WC predicts that rock-salt sodium bromide has a computed minimum direct band gap of 4.063 eV. Measurements on it find a band gap of 7.5 eV (NaCl structure). GW (G0W0 from PBE) gives MgZnTe2 [P-4m2] a computed minimum direct band gap of 2.618 eV. DFT (PBEsol) gives Mg<sub>2</sub>GeSiN<sub>4</sub> [Pc] a computed minimum direct band gap of 3.631 eV. GLLB-SC predicts that GeSi<sub>4</sub>C<sub>5</sub> [I-4] (fixed SnSi<sub>4</sub>C<sub>5</sub> cell) has a computed minimum direct band gap of 3.233 eV. DFT (PBE) predicts that GaAl<sub>2</sub>Sb<sub>3</sub> [Imm2] has a computed minimum direct band gap of 0.906 eV. HSE06@PBE predicts that rubidium tribromoplumbate (RbPbBr<sub>3</sub>) [Pm-3m] (under 2 GPa) has a computed minimum direct band gap of 1.217 eV. HSE06+D3(BJ)-ATM gives In<sub>4</sub>S<sub>3</sub>Se<sub>3</sub> [P2/m] ((001) in-plane biaxial strain of +1.5%) a computed minimum direct band gap of 1.021 eV. DFT (PBE) predicts that Sr<sub>2</sub>SO [P4/mmm] (fixed Ba<sub>2</sub>SO cell) has a computed minimum direct band gap of 1.998 eV.